Simulation summary

monoclinic HfTa3Si4 (No. 6); PET-MAD-S 1.6 (machine-learned potential) (remark: without LO-TO splitting); ω_max(Γ) 467 cm⁻¹
cubic ordered Mg0.75Zn0.25O (No. 221), shear strain of +0.75% between the [001] and [110] directions; GGA-PBEsol (remark: without LO-TO splitting); ω_max(Γ) 517 cm⁻¹